DFT results

O8Sr2Ti3 (C2/m)
functional: r²SCAN+U
density: 4.27 g/cm³
energy above competing phases: 43 meV/atom

Se4Sn2Zr(130) (Pbam)
functional: r²SCAN+rVV10
surface energy: 0.23 J/m2

AsMg2N3 (Cmc21)
functional: phonons at Γ and the response to a field (r²SCAN+rVV10)
static permittivity, as AMSET was given it: 8.6
polar phonon's effective energy: 90 meV

CuLaMg (P-62m)
functional: linear response in PBEsol
electron-phonon coupling λ: 0.76

dolomite CaMg(CO3)2 (R-3)
functional: r²SCAN+rVV10
density: 2.92 g/cm³
energy above competing phases: -2 meV/atom
cohesive energy: 6.01 eV/atom
experiment: density 2.85 g/cm³ (dolomite)

BaZnF4 (Cmc21)
functional: rev-vdW-DF2
formation energy: -3.23 eV/atom

ThSi2 (P6/mmm)
functional: r²SCAN
net magnetic moment: 0.00 μB/atom

O2Sr (I4/mmm)
functional: r²SCAN
net magnetic moment: 0.00 μB/atom